| Formula | Symmetry | Theory | Density [g/cm3] | E_coh per atom [eV/atom] |
|---|---|---|---|---|
| potassium actinium zirconium oxide (KAcZr₂O₆) | #8 | r²SCAN | 6.34 | 6.76 |